First-principles data

According to r2SCAN with HSE06 band edges, a nitrogen substitutional on selenium in OsSbSe (space group P2₁/c, #14) (remark: further charges may be stable) has a zero-phonon line energy E_ZPL for capture of an electron by the defect with charge 0 of 1.07 eV, a lattice relaxation energy for electron capture by the 0 charge state of 0.28 eV, a ⟨ħω⟩ (e⁻ capture, initial q = 0) of 47 meV, a lower limit of the Huang-Rhys parameter for electron capture at q = 0 of 6.0, a classical electron capture barrier for charge state 0 of 0.56 eV and an emission maximum assuming radiative electron capture by a center of charge 0 of 0.79 eV. According to DD-RSH-CAM, a nitrogen substitutional on carbon in Y₄C₇ (space group P2₁/c, #14) (at (0.21, 0.12, 0.95) on a 4e lattice site) has a (+/0) defect level above the top of the valence band of 1.11 eV and a (+/0) defect level below the bottom of the conduction band of 0.01 eV.